Simulation summary

Crystal, Symmetry, Theory, Remark, Formation energy [eV per atom]
Sb4Se4ICl3, "Cm, no. 8", HSE06+D3(BJ), -, -0.52
intermetallic Ta2W2Mo, "C2/m, no. 12", DFT (PBEsol), -, -0.10
Cd2Hg2SeTe3, "Pmm2, no. 25", DFT (PBEsol), -, -0.29
intermetallic RuNiCuAl3, "Amm2, no. 38", r2SCAN meta-GGA, -, -0.39
SrZn2, I41/amd, r2SCAN+SOC, -, -0.25
palladium boride (Pd2B), "I4/mcm, no. 140", r2SCAN+rVV10, -, -0.10
titanium germanide (Ti2Ge), "I4/mmm, no. 139", HSE06 hybrid DFT, -, -0.53
InAl4P3As2, "Imm2, no. 44", DFT (PBEsol), -, -0.45
intermetallic Zr4Ta4HgAu3, "I4mm, no. 107", MACE-MPA-0 (machine-learned potential), -, -0.25
CSi3Ge4, "P3m1, no. 156", PET-OMat-S (machine-learned potential), -, 0.28
Ta3CN2, "Amm2, no. 38", LAK, doubtful: it includes the strain energy of another functional's geometry, -0.97
tin germanide (SnGe2), "P-3m1, no. 164", AM05, -, 0.04
CuAgBr2Cl2, "C2, no. 5", OFR2, not the ground state; doubtful: it includes the strain energy of another functional's geometry, -0.50
Ca2MgNP, "P4/mmm, no. 123", HSE06 hybrid DFT, -, -0.99
Nb2CSb MAX phase, -, RPA@r2SCAN, -, -0.52
lithium mercury selenide (Li2HgSe2), "I4/mmm, no. 139", DFT (PBEsol), -, -0.70